LaMnN<sub>2</sub> (P1, no. 1) was studied in r2SCAN meta-GGA, where its maximum spin moment within an atomic sphere equals 3.10 μB. KTlCl<sub>4</sub> (I4<sub>1</sub>/a, no. 88) was studied in r2SCAN+rVV10, where its elastic stiffness C16 equals -3.3 GPa. tetragonal Fr2USe4 (I4/mmm) was studied in r2SCAN+SOC, where its energy separation between the VBM and the split-off band equals 0.17 eV, its VB spin splitting equals 0.00 meV, its valence-band spin-splitting coefficient α equals 0.00 eV Å, its CB spin splitting equals 0.00 meV and its k-linear conduction-band spin-splitting coefficient equals 0.00 eV Å. Within r2SCAN meta-GGA, SrPd<sub>4</sub>SbAs<sub>2</sub> (P4/mmm, no. 123) is found to have an elastic stiffness C11 of 159 GPa, an elastic stiffness C12 of 66.8 GPa, an elastic stiffness C13 of 85.5 GPa, an elastic stiffness C33 of 141 GPa, an elastic stiffness C44 of 31.9 GPa and an elastic stiffness C66 of 14.8 GPa. Sc<sub>3</sub>HfRu<sub>4</sub> (R-3m, no. 166) was studied in r2SCAN meta-GGA, where its wavelength of the reflectance dip equals 700 nm and its reflectivity at the dip equals 31 %. NpSbBr<sub>6</sub> (C2, no. 5) was studied in r2SCAN+rVV10, where its magnitude of m<sub>s</sub>(Np) with SOC equals 3.63 μB. Within r2SCAN meta-GGA, YMoN<sub>3</sub> (Cmcm, no. 63) is found to have a shear modulus of 74.8 GPa, an E of 193 GPa, a Poisson coefficient of 0.29, a density of 5.57 g/cm^3, a bulk modulus under hydrostatic loading of 151 GPa and an A^U of 0.40. Zr<sub>2</sub>AuZn<sub>3</sub> (Fmmm, no. 69) was studied in r2SCAN meta-GGA, where its ⟨q<sub>Bader</sub>⟩(Zr) equals 1.43 e, its ⟨q<sub>Bader</sub>⟩(Au) equals -1.52 e and its ⟨q<sub>Bader</sub>⟩(Zn) equals -0.45 e. La<sub>2</sub>InBi (Cmcm, no. 63) was studied in r2SCAN+rVV10, where its real part of the dielectric function at 633 nm equals 7.2 and its imaginary part of the dielectric function at 633 nm equals 15. Within r2SCAN meta-GGA, BaLaZn<sub>2</sub>Ge<sub>2</sub> (P-3m1, no. 164) is found to have a NN Zn–Ge separation of 2.50 angstrom, a NN La–Zn separation of 3.25 angstrom and a NN Ba–Ge separation of 3.55 angstrom. SrNbTeO6 (P-31c) was studied in HSE06 hybrid DFT, where its calculated band gap in the presence of spin-orbit coupling equals 0.00 eV. Li<sub>2</sub>SrI<sub>4</sub> (C2/m, no. 12) was studied in r2SCAN+rVV10, where its mean Bader atomic volume of lithium equals 4.2 Å³, its mean Bader atomic volume of strontium equals 20.5 Å³ and its mean Bader atomic volume of iodine equals 58.7 Å³. MgTi<sub>3</sub>Pd<sub>12</sub> (P4/mmm, no. 123) was studied in r2SCAN meta-GGA, where its bare intraband plasma frequency ħω_p equals 3.18 eV, its lowest principal unscreened plasma frequency equals 2.50 eV, its lowest-energy plasmon equals 8.85 eV, its localized surface plasmon resonance quality factor −ε<sub>1</sub>/ε<sub>2</sub> at 633 nm equals 0.15, its solar absorptance α<sub>s</sub> (opaque) equals 38 % and its visible transmittance T<sub>vis</sub> at a film thickness of 10 nm equals 13 %. Within HSE06 hybrid DFT, Tl<sub>2</sub>BaCeCl<sub>8</sub> (Pmmm, no. 47) is found to have a calculated energy band gap of 1.1 eV. Y2RhSn4 (Amm2) was studied in r2SCAN meta-GGA, where its ρλ along the worst axis equals 39.2 ×10⁻¹⁶ Ω m². Within r2SCAN meta-GGA, ordered Ba<sub>2.5</sub>Sr<sub>0.5</sub>Pd<sub>2</sub> (C2/m, no. 12) is found to have an elastic stiffness C46 of -1.1 GPa. Within r2SCAN meta-GGA, ZrTiCu (P4/mmm) is found to have a bare intraband plasma frequency ħω_p of 3.01 eV, a lowest principal unscreened plasma frequency of 2.22 eV, a lowest-energy plasmon of 14.59 eV, a localized surface plasmon resonance quality factor −ε<sub>1</sub>/ε<sub>2</sub> at 633 nm of 0.17, a solar absorptance α<sub>s</sub> (opaque) of 38 % and a visible transmittance T<sub>vis</sub> at a film thickness of 10 nm of 17 %. VCoGa (P6<sub>3</sub>/mmc, no. 194) was studied in r2SCAN meta-GGA, where its plasma frequency equals 3.44 eV, its root-mean-square Fermi velocity equals 2.97 ×10⁵ m/s, its ρ<sub>0</sub> × λ equals 13.0 ×10⁻¹⁶ Ω m², its minimum plasma energy ħω_p equals 3.38 eV, its maximum Drude plasma frequency equals 3.55 eV and its resistivity–mean free path product along the best axis equals 12.4 ×10⁻¹⁶ Ω m². Within r2SCAN meta-GGA, half-Heusler TiNiPb is found to have an E_above_hull of 0.0 meV per atom, a cohesive energy of the solid of 4.35 eV atom⁻¹, a density of 9.64 g/cm^3 and a formation energy with SOC of -0.300 eV atom⁻¹. Within r2SCAN+rVV10, BaAgBi<sub>3</sub> (Pmn2<sub>1</sub>, no. 31) is found to have a real part of the dielectric function at 633 nm of -3.0 and an imaginary part of the dielectric function at 633 nm of 18. Within r2SCAN+rVV10, Na<sub>2</sub>AsI<sub>5</sub> (Cm, no. 8) is found to have an As 4s orbital occupancy per atom of 2.0, an occupied As 4s band centre relative to the VBM of -10.14 eV, an As 4p orbital occupancy per atom of 2.7, an I 5p orbital occupancy per atom of 5.3 and an occupied I 5p band centre relative to the VBM of -1.36 eV. ordered AgTe<sub>0.5</sub>S<sub>1.5</sub> (Cc, no. 9) was studied in r2SCAN meta-GGA, where its elastic stiffness C44 equals 11.8 GPa, its elastic stiffness C55 equals 9.3 GPa, its elastic stiffness C66 equals 16.1 GPa, its elastic stiffness C15 equals -2.2 GPa, its elastic stiffness C25 equals 5.4 GPa and its elastic stiffness C35 equals 9.4 GPa. Within r2SCAN meta-GGA, SrPtBr<sub>4</sub> (I-4m2, no. 119) is found to have a band gap E<sub>g</sub> neglecting spin-orbit coupling (r2SCAN) of 1.60 eV. Within r2SCAN meta-GGA, PdZn<sub>2</sub>Al (P6<sub>3</sub>/mmc, no. 194) is found to have a real part of the dielectric function at 633 nm of -0.20 and an imaginary part of the dielectric function at 633 nm of 14.